Computed values

silicon(IV) oxide in Pna2_1 (uniaxial strain ∥ [001]: -1.5%) was studied in LDA, where its calculated energy gap equals 5.4 eV. Experiment gives unstrained SiO2 (phase not stated) a band gap of 8.6 eV.
Within PET-OMat-S (machine-learned potential), LiRhIn2 in Fm-3m is found to have an atomic volume of 17 A^3/atom.